Simulation summary

PET-OMat-S (machine-learned potential) gives a (110)-oriented surface of CaPtP [P213] (8.7-Å-thick slab) a surface energy σ of 0.80 J m⁻².